| crystal | symmetry | system | method | remark | result |
|---|---|---|---|---|---|
| wurtzite AlN | P63mc | interstitial C, charge 0, spin 1, about Cs symmetry, nucleus: N with 4 Al at 1.86 to 1.90 Å, 2.98 Å from the atom with the most spin, mean of 2 alike | HSE06 | the ground state is unsure | a_iso(¹⁴N) 4.70 MHz; ¹⁴N anisotropic hyperfine constant b (A∥ = a + 2b) 0.79 MHz; CQ(¹⁴N) -0.46 MHz; η 0.53; Voronoi atomic spin population ρ 0.029 electrons; integrated s spin density inside the atomic PAW sphere 0.003 electrons |
| a layer of atomic H on the Si-terminated tetragonal MoSi2(112) surface | - | 9.7 H atoms/nm² | BEEF-vdW on rescaled rev-vdW-DF2 geometries | the same calculation in rev-vdW-DF2 missed its lab check on pure metals | mean adsorption energy per H atom (H taken from gaseous ½ H2, negative if exothermic) -0.26 eV |
| regular O atom near the interface of amorphous Al2O3 on bixbyite In2O3(001) | - | 3.1 Å into the amorphous Al2O3 from interface 2, total charge +1, reaction: O-H → H on another O, sought towards the channel's middle | r2SCAN | one path at one site in one model; may include a change elsewhere in the stack; an end point may not be fully relaxed; the products have a lower arrangement; not checked against measurements | barrier height for the reverse reaction 0.66 eV; energy of the final state relative to the initial state -0.16 eV |
| lanthanum ditelluride | Pma2 | r2SCAN cell and atomic positions, with c > a > b | r2SCAN with spin–orbit coupling | without dispersion, so weakly bound layers or chains may lie too far apart; its Fermi surface is small, so slight doping could change this greatly | ρ₀λ product along a (constant mean free path approximation) 245 ×10⁻¹⁶ Ω m²; ρ₀λ product along b (constant mean free path approximation) 422 ×10⁻¹⁶ Ω m²; ρ₀λ product along c (constant mean free path approximation) 2050 ×10⁻¹⁶ Ω m²; resistivity-mean free path product ρλ in the constant-λ approximation (from the orientationally averaged conductivity) 432 ×10⁻¹⁶ Ω m² |